First-principles data

GaAs [F-43m], ordered alloy with Sb on 1 of 4 As sites, neutral Ga4As3Sb cell of symmetry P-43m, in tension along [111], other stresses relaxed | r2SCAN (remark: on a k-mesh that may miss the band edges) | calculated band gap at 12.5% tensile strain (highest occupied to lowest unoccupied level, zero if the solute adds carriers): 0.00 eV | calculated band gap at 15% tensile strain (highest occupied to lowest unoccupied level, zero if the solute adds carriers): 0.00 eV | calculated band gap at 16.2% tensile strain (highest occupied to lowest unoccupied level, zero if the solute adds carriers): 0.00 eV | calculated band gap at 17.5% tensile strain (highest occupied to lowest unoccupied level, zero if the solute adds carriers): 0.00 eV
aluminum nitride [P63mc, no. 186], cleavage fracture on (11-20) planes, wurtzite, cleaved across the 1.55 Å interlayer spacing, mixed Al/N termination on both faces | r2SCAN (remark: on a k-mesh that may miss the band edges) | calculated energy gap E_g with the separation across the cleavage plane rigidly increased by 1.05 Å: 3.55 eV | calculated energy gap E_g with the separation across the cleavage plane rigidly increased by 1.4 Å: 3.02 eV | calculated energy gap E_g with the separation across the cleavage plane rigidly increased by 1.9 Å: 2.58 eV | calculated energy gap E_g with the separation across the cleavage plane rigidly increased by 2.6 Å: 2.36 eV | calculated energy gap E_g with the separation across the cleavage plane rigidly increased by 3.6 Å: 2.36 eV
indium(III) phosphide [F-43m, no. 216], pure shear stress on the (111) plane in the [11-2] direction | HSE06 on r2SCAN geometries (remark: on a coarse k-mesh that may miss the band edges) | band-gap energy at the highest point of the r2SCAN stress–strain curve: 0.00 eV
germanium [Fd-3m, no. 227], pulled along [100] under a steady isostatic pressure of 4 GPa, otherwise free to deform, stress and strain zeroed after pressurization | r2SCAN (remark: on a k-mesh that may miss the band edges) | calculated E_gap (tensile strain = 12.5%): 0.00 eV | calculated E_gap (tensile strain = 15%): 0.00 eV | calculated E_gap (tensile strain = 17.5%): 0.00 eV | calculated E_gap (tensile strain = 20%): 0.00 eV | calculated E_gap (tensile strain = 22.5%): 0.00 eV | calculated E_gap (tensile strain = 25%): 0.00 eV
carbon [Fd-3m, no. 227], isotropic in-plane tensile strain, (100) orientation, out-of-plane lattice spacing optimized | HSE06 on r2SCAN geometries (remark: on a coarse k-mesh that may miss the band edges) | band-gap energy at the highest point of the r2SCAN stress–strain curve: 0.00 eV
Σ21 (111) twist grain boundary in rock-salt MgO | r2SCAN (remark: from thin grains and few k-points, so it can be tenths of an eV off; the two grains' band edges are offset, which narrows the gap) | calculated E_g: 4.71 eV
the Σ11 (332)[1-10] symmetric tilt grain boundary in diamond-cubic Si | HSE06 (remark: from thin grains and few k-points, so it can be tenths of an eV off; may depend on the cell's size) | calculated E_g: 1.20 eV | E_HO − E_VBM(bulk): -0.06 eV | lowest unoccupied level minus the bulk CBM: 0.01 eV
LN [R3c, no. 161], cleavage fracture on (11-20) planes, LiNbO3-type structure, a corrugated cut whose sides interlock by 0.73 Å, with O outermost on both sides | r2SCAN (remark: this cut was chosen for its relaxed work, and a flat one may break fewer bonds; on a k-mesh that may miss the band edges) | calculated electronic band gap (cleaved without relaxation, surfaces far apart): 2.36 eV
gallium(III) nitride [P63mc, no. 186], ordered alloy with Sc substituting for 1 of 2 Ga atoms, WZ, GaScN2 cell, P3m1, net charge 0, full Sc (0001) planes, pure shear on the (10-10)[-12-10] slip system, other σ_ij relaxed | HSE06 on r2SCAN geometries (remark: on a coarse k-mesh that may miss the band edges) | E_LUMO − E_HOMO at the r²SCAN σ_max (0 in case of carrier doping by the impurity): 2.75 eV
hafnium dioxide [P21/c, no. 14], monoclinic baddeleyite phase, a < b < c, β = 100°, sheared on the (110) plane in the [001] direction, other stresses relaxed to zero | r2SCAN (remark: on a k-mesh that may miss the band edges) | calculated energy gap E_g at a shearing strain of 0%: 4.55 eV | calculated energy gap E_g at a shearing strain of 1.4%: 4.58 eV | calculated energy gap E_g at a shearing strain of 3.5%: 4.65 eV | calculated energy gap E_g at a shearing strain of 7%: 4.77 eV | calculated energy gap E_g at a shearing strain of 10.5%: 4.69 eV | calculated energy gap E_g at a shearing strain of 12.2%: 4.63 eV
gallia [C2/m, no. 12], monoclinic β-gallia structure with a > c > b and β = 104°, sheared along [00-1] on (100), all other stresses zero | r2SCAN (remark: on a k-mesh that may miss the band edges) | calculated energy gap E_g at a shearing strain of 0%: 2.96 eV | calculated energy gap E_g at a shearing strain of 1.4%: 2.94 eV | calculated energy gap E_g at a shearing strain of 3.5%: 2.90 eV | calculated energy gap E_g at a shearing strain of 7%: 2.80 eV | calculated energy gap E_g at a shearing strain of 10.5%: 2.67 eV | calculated energy gap E_g at a shearing strain of 14%: 2.52 eV
cerium(IV) oxide [Fm-3m, no. 225], cubic fluorite phase, [111] tensile loading, zero lateral and shear stresses | HSE06 on r2SCAN geometries (remark: on a coarse k-mesh that may miss the band edges) | band-gap energy at the highest point of the r2SCAN stress–strain curve: 3.63 eV
silicon carbide [P63mc, no. 186], (0001) cleavage with H occupying interstitial sites on the fracture plane, 4H phase, planar H concentration 12.2 at./nm², i.e. 1 per primitive surface unit cell, electrically neutral cell, plane spacing d = 1.89 Å at the cut, Si termination facing C termination | r2SCAN (remark: the guests by themselves already part the crystal; on a k-mesh that may miss the band edges) | calculated energy gap E_g with the separation across the cleavage plane rigidly increased by 0.25 Å: 1.34 eV | calculated energy gap E_g with the separation across the cleavage plane rigidly increased by 0.45 Å: 1.38 eV | calculated energy gap E_g with the separation across the cleavage plane rigidly increased by 0.65 Å: 1.40 eV | calculated energy gap E_g with the separation across the cleavage plane rigidly increased by 0.9 Å: 1.41 eV | calculated energy gap E_g with the separation across the cleavage plane rigidly increased by 1.4 Å: 1.42 eV | calculated energy gap E_g with the separation across the cleavage plane rigidly increased by 2.2 Å: 1.41 eV